| Crystal | Symmetry | System | Method | Remark | Result |
|---|---|---|---|---|---|
| clean (11$\bar{2}$0) surface of the 4H polytype of SiC | - | Ga atom (in C2H6Ga; bonded to 2 C, and to C of the surface) of reacted GaMe3 (split into C2H6Ga (on C) and CH3 (on Si)), coverage 0.93 × 10¹⁴ cm⁻² | r2SCAN+rVV10 | other products may be lower | min. Ga-C bond distance 1.97 angstrom; d$_{max}$(Ga–C) 1.98 angstrom; gallium–carbon bond distance to the surface 2.01 angstrom; vertical distance above the highest heavy atom of the adsorbate-free surface 1.5 angstrom |
| clean amorphous HfO$_{2}$ surface | - | surface Hf atom (bonded to 5 O, and to O of the adsorbate; 1.7 Å below the adsorbate-free surface's top heavy atom) beside reacted acetic acid (split into C2H3O2 (on Hf) and H (on O)), coverage 0.84 × 10¹⁴ cm⁻² | r2SCAN on r2SCAN+rVV10 geometries | one small patch, and a learned potential made the glass; other products may be lower | ground-state Bader charge of Hf 2.66 e; Bader charge of Hf with the core hole (hole charge included) 2.79 e |
| three-coordinated Si defect (2 × Si, 1 × O neighbors) near the interface of Si(001) with HfO$_{2}$ | - | 0.4 Å into the Si from interface 1, the upper (001) face of Si against HfO2, total charge 0, reaction: Si• + NH3 → Si-NH2 + H | r2SCAN+rVV10 + transition-state theory with a kT/h prefactor | one path at one site in one model; the bonds that change differ from those named; the released atom ends up bonded, not free; the products have a lower arrangement; not checked against measurements | common logarithm of the zero-point-corrected back-reaction rate in s⁻¹ at 125 °C 8.3; common logarithm of the zero-point-corrected back-reaction rate in s⁻¹ at 400 °C 10.4 |
| GaN | - | molybdenum interstitial defect (Mo$_{i}$), charge +1, spin 1/2, about C3v symmetry, nucleus: N with 4 Ga at 1.93 to 2.07 Å and 1 Mo at 2.36 Å, 2.36 Å from the atom with the most spin, mean of 3 alike | HSE06 | - | PAW-sphere p spin population of the atom -0.004 electrons |
| otherwise hydrogen-terminated Si(110) surface | - | band of the Si-H stretch of SiH bonded to Ge and two Si (one mode per cell) beside the reacting site before the step SiH2Cl2(g) → SiH2Cl* + Cl* (at two bonded surface atoms (bare Ge and bare Ge)), lateral cell size 1.3 nm² | PBEsol | not checked against measurements; rough, from few k-points | infrared band strength per cell, summed over the two in-plane axes 77 km/mol |
| pristine Mo(110) | - | Cl atom (in Cl3OW; bonded to W, and to 2 Mo of the surface) of reacted WOCl4 (split into Cl3OW (on Mo) and Cl (on Mo)), coverage 0.89 × 10¹⁴ cm⁻² | PBEsol ΔSCF on r2SCAN+rVV10 geometries | not checked against measurements; other products may be lower | BE(Cl 2p3/2) + Φ(adsorbate-free surface) − BE(Cl 2p3/2, Cl bonded to W in WOCl$_{4}$ gas) -1.47 eV |
| vacuum-separated Hf$_{0.5}$Zr$_{0.5}$O$_{2}$ (111) slab containing 6 cation layers and constructed from the monoclinic structure (space group P21/c) | - | Hf and Zr in alternate planes, bare, doped with 2 N for O and 1 O vacancy per 49 Å² cell, dopants in the second cation layer | one-shot HSE06 on r2SCAN+rVV10 orbitals and geometries | the same calculation in r2SCAN+rVV10 missed its lab check; includes a lasting rearrangement of the host | segregation energy relative to the middle of the film (negative if favorable) -0.373 eV per N |
| MoSi$_{2}$ | I4/mmm | antimony diffusing by the vacancy mechanism, at a Si lattice site with a paired Si vacancy, rich limits bounded by the pure elements or by spontaneously forming vacancies, no competing compounds included | PBEsol on r2SCAN geometries | the same calculation in r2SCAN missed its lab check; may not be converged with the cell's size; diffusion in real samples may be far faster | Q with thermal equilibrium vacancies (Mo-rich limit) 1.77 eV; Q with thermal equilibrium vacancies (Si-rich limit) 2.67 eV |